Simulation summary

According to DFT-r2SCAN, Cu3HfSe4 (P-43m, cubic) has a color coordinate L* of 48, a CIELAB a* (+ red, − green) of 1, a CIE b* of -12 and a CIE 1976 a,b chroma of 13.